DFT results

Ba2AgO6I [R-3, No. 148], neutral vacant barium site, 40-atom supercell, referenced to the pure elements / r2SCAN / E_f 9.17 eV
In3Al3PAs5 [P1], neutral Al interstitial, 36-atom cell, from the pure elements / HSE06 (remark: doubtful: it includes the strain energy of another functional's geometry) / E_f 3.62 eV
NbWCrN3 [Cm], neutral W vacancy, 24-atom cell, from the pure elements / MACE-MPA-0 (machine-learned potential) / E_f 1.19 eV
CaSc2Pd2 [P4/mbm, No. 127], neutral native palladium interstitial, 30-atom supercell, referenced to the pure elements / MACE-MPA-0 (machine-learned potential) / E_f -0.88 eV
BaCa2Au2 [Cmc2_1, No. 36], neutral vacant calcium site (4-fold site), 30-atom supercell, referenced to the pure elements / MACE-MPA-0 (machine-learned potential) / E_f 1.12 eV
La5GeSe4 [I4/m], neutral Se interstitial, 30-atom cell, from the pure elements / r2SCAN / E_f 0.47 eV
Sc5SbTe4 [I4/m], neutral Te vacancy, 30-atom cell, from the pure elements / r2SCAN / E_f 2.99 eV
GeSi6C [Pmm2, No. 25], neutral vacant carbon site, 32-atom supercell, referenced to the pure elements / rev-vdW-DF2 (remark: doubtful: it includes the strain energy of another functional's geometry) / E_f 0.47 eV
NbCo3 [P3m1, No. 156], neutral vacant cobalt site (site 2 of 5), 36-atom simulation cell, Co-rich chemical potentials / PBEsol (remark: not the ground state) / E_f 1.99 eV
CsFeGaF6 [P312, No. 149], neutral interstitial oxygen atom, 27-atom supercell, referenced to the pure elements / r2SCAN+rVV10 (remark: doubtful: it includes the strain energy of another functional's geometry) / E_f -1.53 eV
Hf3Sn2S3Se7 [P3m1, No. 156], neutral vacant selenium site (site 5 of 7), 45-atom supercell, referenced to the pure elements / r2SCAN+rVV10 / E_f 1.54 eV
Nb2Ru7Al5 [P2/m, No. 10], neutral vacant ruthenium site (site 1 of 4), 28-atom supercell, referenced to the pure elements / r2SCAN / E_f 1.96 eV
Sr4ZnIn [P4/mmm, No. 123], neutral interstitial boron atom, 24-atom supercell, referenced to the pure elements / PET-OMAD-S (machine-learned potential) / E_f 1.50 eV
Al2AsBi [I-42d, No. 122], neutral vacant aluminum site, 32-atom supercell, referenced to the pure elements / PBEsol / E_f 2.25 eV
ZnIn2 [Fm-3m], neutral Zn-on-In antisite, 24-atom cell, Zn-rich / r2SCAN / E_f 0.30 eV
Mg4Bi3 [I-43d], neutral Mg vacancy, 28-atom cell, Bi-rich / LDA (remark: doubtful: it includes the strain energy of another functional's geometry) / E_f 0.92 eV
Cs2FeNiC6N6 [Fm-3m], neutral N-on-C antisite, 32-atom cell, from the pure elements / HSE06 (remark: doubtful: it includes the strain energy of another functional's geometry) / E_f 1.79 eV
Ca2Au3InGa4 [P-4m2, No. 115], neutral antisite calcium on the gold sublattice (5-fold site), 30-atom supercell, referenced to the pure elements / vdW-DF (remark: doubtful: it includes the strain energy of another functional's geometry) / E_f 2.45 eV
AcYTl2Se4 [P2/m, No. 10], neutral antisite thallium on the actinium sublattice, 32-atom supercell, referenced to the pure elements / LDA / E_f 4.88 eV
Mn3Ge [I4/mmm, No. 139], neutral antisite manganese on the germanium sublattice, 32-atom simulation cell, Mn-rich chemical potentials / BLYP (remark: doubtful: it includes the strain energy of another functional's geometry) / E_f -0.01 eV
MgZn2Se2Te [P3m1, No. 156], neutral vacant zinc site (site 2 of 4), 48-atom supercell, referenced to the pure elements / WC (remark: doubtful: it includes the strain energy of another functional's geometry) / E_f 2.70 eV
RbLiBr2 [Immm], neutral Li interstitial, 40-atom cell, from the pure elements / r2SCAN+D4 (remark: doubtful) / E_f 1.46 eV
Hf5C3Sn2 [P-1, No. 2], neutral vacant carbon site (site 1 of 2), 30-atom supercell, referenced to the pure elements / WC (remark: doubtful: it includes the strain energy of another functional's geometry) / E_f 3.51 eV
Mo6PtAg [Pm-3, No. 200], neutral vacant platinum site, 32-atom supercell, referenced to the pure elements / r2SCAN / E_f 3.74 eV
MgSnSi2O6, neutral O vacancy (next to 1 Mg and 2 Si) in a sheet, 30-atom cell, from the pure elements / r2SCAN / E_f 6.49 eV
LaAuOS [Cmme, No. 67], neutral native gold interstitial, 32-atom supercell, referenced to the pure elements / PBEsol+D3 (remark: doubtful: it includes the strain energy of another functional's geometry) / E_f 2.59 eV
Hf4CuGaC2 [P-6m2], neutral Hf vacancy (site 1 of 2), 32-atom cell, from the pure elements / r2SCAN / E_f 5.31 eV
Ti2NbCo3 [Imma, No. 74], neutral antisite cobalt on the titanium sublattice (12-fold site), 24-atom supercell, referenced to the pure elements / LDA (remark: doubtful: it includes the strain energy of another functional's geometry) / E_f 1.54 eV
MnAu12Ag3 [P4/mmm, No. 123], neutral vacant silver site (site 1 of 2), 32-atom supercell, referenced to the pure elements / r2SCAN / E_f 0.63 eV
In5GaSe4S2 [P3m1, No. 156], neutral vacant sulfur site (site 2 of 2), 36-atom supercell, referenced to the pure elements / GAM (remark: doubtful: it includes the strain energy of another functional's geometry) / E_f 1.83 eV
YTi2Rh2 [I4/mmm, No. 139], neutral antisite titanium on the rhodium sublattice, 25-atom supercell, referenced to the pure elements / PBEsol / E_f 2.52 eV
CaFe2Al3 [Cmcm, No. 63], neutral interstitial nitrogen atom, 24-atom supercell, referenced to the pure elements / SOGGA (remark: doubtful: it includes the strain energy of another functional's geometry) / E_f -1.52 eV